Simulation summary

When a Zn atom (with a share of the trapped electrons; neighbours O at 1.95, 1.97 and 1.99 Å; nearest metal Ga at 2.44 Å; 1.52 Å from the defect) at an O vacancy (charge 0; the missing O was bonded to 2 Ga and 1 Zn; nearest metals Zn at 1.5 Å, Ga at 1.5 Å, Ga at 2.6 Å, In at 3.3 Å and In at 3.8 Å) in low-density amorphous structure of InGaZnO4 at 5.24 grams per cubic centimetre is calculated with HSE06 on r2SCAN geometries (remark: such values missed their lab check; a learned potential made the glass; includes a lasting rearrangement of the glass), the quadrupole coupling C_Q of ⁶⁷Zn is 6.7 MHz and the field-gradient asymmetry η is 0.53.